DFT results

formula & case & functional & remark & vacuum level difference between the polar faces (positive minus negative) [eV] \\
\hline
Pca2_1 Hf0.5Zr0.5O2 (101) slab in vacuum (8 cation layers) & polar axis c, Hf and Zr in alternate planes, with 1 × (NH2⁻ added on the positive face and H⁺ added on the negative face) per 37 Å² cell & r2SCAN on r2SCAN+rVV10 geometries & not checked against measurements; sensitive to the arrangement of H & 0.42 \\
Pca2_1 ZrO2 (001) slab in vacuum (4 cation layers) & polar axis c, with 2 H2O taken up on each face per 27 Å² cell, faces named by its polarization as cut & PBEsol on r2SCAN+rVV10 geometries & not checked against measurements; the film left that phase as it relaxed, and what it became depends on the search; sensitive to the arrangement of H & -0.02 \\
Pca2_1 HfO2 (011) slab in vacuum (12 cation layers) & polar axis c, with 3 H2O taken up on each face and 1 × (H⁺ taken off on the positive face and H⁺ added on the negative face) per 37 Å² cell & LDA on r2SCAN+rVV10 geometries & not checked against measurements; some molecules are loosely bound and turn easily; sensitive to the arrangement of H & -0.07 \\